{"formula": "hexagonal SnNb4C2P", "sg": "P-6m2", "xc": "r2SCAN+SOC", "density of states within about 0.4 eV of the Fermi level [states/eV per atom]": 0.415}
{"formula": "trigonal tristrontium diphosphide", "sg": "P-3m1", "xc": "HSE06 hybrid DFT", "calculated band gap [eV]": 1.2}